Calculated properties

According to r2SCAN with spin–orbit coupling, Ba$_2$ScInS$_5$ (space group Cmc2$_1$) has a VB spin splitting of 0.00 meV, a valence-band spin-splitting constant of 0.11 eV Å and a conduction-electron spin splitting of 0.00 meV.

According to HSE06, BaCu$_2$GeS$_4$ (space group I222) has a computed band-gap energy of 1.73 eV. Measurements on BaCu2GeS4 (trigonal) find a band gap of 2.47 eV.

At the r2SCAN level, LaGa$_2$Ge (space group P4/mmm) shows a smallest gallium–gallium separation d$_{min}$ of 3.10 Å and a minimum lanthanum–germanium bond distance d$_{min}$ of 3.10 Å.

According to r2SCAN, LaMgIn4O8 (space group R3m) has a real part of the relative permittivity at 633 nm of 1.5 and an imaginary dielectric function ε$_2$(633 nm) of 0.92.